formula, space group, functional, lightness in the CIE L*a*b* color space, a* (CIELAB colour), yellowness (b*), colour coordinate C* (CIELAB)
Ni3Bi2Se2, #166, DFT-r2SCAN, 81, 0.00, 2, 2
Ca3Ag5Ga6, #71, DFT-r2SCAN, 85, 0.00, 2, 2
YTa2Al4, #139, DFT-r2SCAN, 76, 2, -4, 4
NiGa3, #63, DFT-r2SCAN, 85, 0.00, 1, 1